Computed values

| formula | symmetry | functional | remark | result |
|---|---|---|---|---|
| CsNaTeBr<sub>4</sub>Cl<sub>2</sub> | No. 5 | AM05 | doubtful: it includes the strain energy of another functional's geometry | ΔE<sub>f</sub> -1.10 eV/atom |
| TaPt intermetallic | No. 129 | WC | doubtful: it includes the strain energy of another functional's geometry | total-energy difference E − E_P4/mmm 45.71 meV/atom |